DFT-PBE predicts that CoCu(11-20) [#187] (7.4 Å thin film) has a magnetization M of 0.8 Bohr magnetons per atom.
DFT-r2SCAN predicts that bcc Fe [Im-3m] has a magnetization M of 2.7 Bohr magnetons per atom. In experiments on Fe (Im-3m), the saturation moment per atom is 2.22 μB (bulk).
PBE+D2 predicts that the (0001) surface of FeCo2 [P-3m1] (18.2 Å film) has a magnetization M of 1.9 Bohr magnetons per atom.
DFT-PBEsol gives a (110) film of Co (about 9 Å thick, with Pd for the outermost Co) a magnetization M of 1.3 Bohr magnetons per atom.
DFT-PBE gives Cd2Al3CrS8 [#166] a magnetization M of 0.2 Bohr magnetons per atom.
DFT-PBEsol gives Co3Au(111) [#221] (6.3 Å thin film) a magnetization M of 1.3 Bohr magnetons per atom.
DFT-PBE gives the (110) surface of FeCoB [Fmmm] (7.2 Å film) a magnetization M of 1.1 Bohr magnetons per atom.
DFT-PBEsol predicts that Cs2TiPCl(11-20) [#187] (6.4 Å thin film) has a magnetization M of 0.1 Bohr magnetons per atom.
DFT-PBEsol predicts that CoCuAl(110) [#216] (7.8 Å thin film) has a magnetization M of 0.2 Bohr magnetons per atom.
RPBE predicts that L10 PdNi(110) (9.4 Å thin film) has a magnetization M of 0.6 Bohr magnetons per atom.
DFT-PBE predicts that Co3Ge2(11-20) [#187] (7.9 Å thin film) has a magnetization M of 0.5 Bohr magnetons per atom.
DFT-PBE gives RuFeCl6 [#146] a magnetization M of 0.8 Bohr magnetons per atom.
DFT-PBEsol predicts that the (001) surface of ramsdellite MnO2 [Pnma] (9.3 Å film) (remark: not the ground state) has a magnetization M of 1.0 Bohr magnetons per atom.
revPBE predicts that CoFe(010) [#67] (6.0 Å thin film) has a magnetization M of 2.3 Bohr magnetons per atom.
DFT-PBE gives the (0001) surface of Mn3Sn [P63/mmc] (8.5 Å film) a magnetization M of 1.7 Bohr magnetons per atom.
DFT-PBE predicts that the (110) surface of CoAg2Cu [P4mm] (7.7 Å film) has a magnetization M of 0.4 Bohr magnetons per atom.
DFT-PBE gives a (001) film of Fe4Ni (about 7 Å thick, with W for the outermost Fe) a magnetization M of 0.9 Bohr magnetons per atom.
WC gives the (100) surface of TiVO4 [P-421m] (6.8 Å film) a magnetization M of 0.2 Bohr magnetons per atom.
DFT-PBEsol predicts that VTaO4 [#65] has a magnetization M of 0.3 Bohr magnetons per atom.
DFT-PBE predicts that FeSi-type cobalt monogermanide(001) (9.3 Å thin film) has a magnetization M of 0.2 Bohr magnetons per atom.
DFT-r2SCAN gives the (0001) surface of Co3Ru [P63/mmc] (6.0 Å film) a magnetization M of 1.6 Bohr magnetons per atom.
DFT-PBE predicts that PbMnCl2I2 [#10] has a magnetization M of 0.8 Bohr magnetons per atom.
DFT-PBE gives a two-dimensional structure of CrPt3Se8 (remark: not the ground state) a magnetization M of 0.2 Bohr magnetons per atom.
DFT-PBEsol predicts that MnCoSn2(110) [#225] (8.9 Å thin film) (remark: not the ground state) has a magnetization M of 1.0 Bohr magnetons per atom.